Computed values

[r²SCAN] Au adatom on AuAl(10-1) (P21/m, Al/Au-terminated), ideal surface cut, minimum-energy termination, setting with β = 92° (remark: this method missed its lab check on pure metals' adatoms; a lower path may exist; may depend on the cell's size; this ideal face wouldn't be stable in equilibrium): migration energy E_m for motion across [010] = 0.67 eV